DFT results

| crystal | symmetry | case | functional | me* [mₑ] |
|---|---|---|---|---|
| Cs3VO4 | Imm2 | on the lattice of Cs3TaO4 | DFT (PBEsol) | 0.62 |
| LuSiO | R-3m | +3.38% shear strain between [11-20] and [1-100] | r2SCAN meta-GGA | 0.27 |
| Mg1 O2 Zn1 | I4̄2d, tetragonal | ε_biax = -0.75% in the (001) plane | r2SCAN-L | 0.30 |
| Ag1 Cl6 Rb2 Rh1 | Fm3̄m, cubic | - | OFR2 | 0.44 |